Simulation summary

Q: What does HSE give for CuRuBaGe2 (I-4m2, #119)?
A: The energy of formation is -0.36 eV/atom.

Task: estimate the GGA-PBEsol result for AlWSeS3 (Amm2, #38).
Answer: energy of formation -0.53 eV/atom

Q: What does TPSS give for PtPd3Nb2Ti6 (I4mm, #107) (remark: doubtful: it includes the strain energy of another functional's geometry)?
A: The energy of formation is -0.43 eV/atom.

Task: estimate the HSE result for ordered MgSiP1.5As0.5 (C2, #5) (remark: doubtful: it includes the strain energy of another functional's geometry).
Answer: energy of formation -0.47 eV/atom

Task: estimate the r²SCAN+D3(BJ) result for TlNaO (R-3m, #166).
Answer: energy of formation -1.10 eV/atom

Q: What does PET-MAD-S 1.6 (machine-learned potential) give for ordered GaP0.8Sb0.2 (Imm2, #44)?
A: The energy of formation is -0.43 eV/atom.

Q: What does MS-B86bl give for KS8 (I-4m2)?
A: The energy of formation is -0.03 eV/atom.

Q: What does PET-OMat-S (machine-learned potential) give for WNb3B4 (Cm, #8)?
A: The energy of formation is -0.68 eV/atom.

Task: estimate the HSE result for SnPb4S4Se (R-3m, #166).
Answer: energy of formation -0.53 eV/atom

Task: estimate the LDA result for Au4Al3Ca (P4/mmm, #123) (remark: doubtful: it includes the strain energy of another functional's geometry).
Answer: energy of formation -0.47 eV/atom

Q: What does LDA give for NiTiSb (P6_3mc, #186)?
A: The energy of formation is -0.52 eV/atom.

Q: What does GGA-PBEsol give for TlRbS (R3m, #160)?
A: The energy of formation is -0.70 eV/atom.

Task: estimate the r²SCAN result for Fr2PI3Br2 (Cm, #8).
Answer: energy of formation -1.15 eV/atom

Q: What does r²SCAN-L give for Au4CuY (R3m, #160) (remark: doubtful: it includes the strain energy of another functional's geometry)?
A: The energy of formation is -0.43 eV/atom.

Task: estimate the GGA-PBEsol result for ordered Cd0.2Zn0.8S0.4Se0.6 (R3m, #160).
Answer: energy of formation -0.69 eV/atom

Q: What does PET-OMat-S (machine-learned potential) give for Al2Ga2SbAs3 (Pmm2)?
A: The energy of formation is -0.32 eV/atom.

Q: What does MS1 give for Re2GaC (P63/mmc)?
A: The energy of formation is 0.44 eV/atom.

Q: What does r²SCAN+D3(BJ)-ATM give for BiRbKCsF6 (R3, #146)?
A: The energy of formation is -2.87 eV/atom.

Q: What does rev-vdW-DF2 give for CaCdC4N4S4 (C2) (remark: doubtful: it includes the strain energy of another functional's geometry)?
A: The energy of formation is -0.19 eV/atom.

Q: What does HSE give for Rh6Mg2C (Fm-3m, #225)?
A: The energy of formation is -0.39 eV/atom.

Task: estimate the SevenNet-0 (machine-learned potential) result for Zn2PdNiRh2Ca4 (Cm, #8).
Answer: energy of formation -0.50 eV/atom

Q: What does PET-OMAD-S (machine-learned potential) give for ordered RuAl0.75Ga0.25 (Im-3m, #229)?
A: The energy of formation is -0.55 eV/atom.

Task: estimate the GGA-PBEsol result for AuYBaTe3 (Cmcm, #63).
Answer: energy of formation -1.25 eV/atom

Task: estimate the HSE result for indium bismuthide (P4/nmm, #129) (remark: doubtful: it includes the strain energy of another functional's geometry).
Answer: energy of formation -0.03 eV/atom